orthorhombic Ta₃NbC₄ in Cmmm by LAK => volume 11.4 Å³/atom